When a S–Ge defect pair (S_N–Ge_Al) in 2H-AlN (charge -1, spin 1/2, about Cs symmetry, nucleus: Al with 4 N at 1.86 to 1.91 Å, 4.79 Å from the atom with the most spin, mean of 3 alike) is calculated with PBEsol on HSE06 geometries (remark: the sign means little, as η is near 1), the ²⁷Al nuclear quadrupole coupling constant (NQCC) is -2.24 MHz.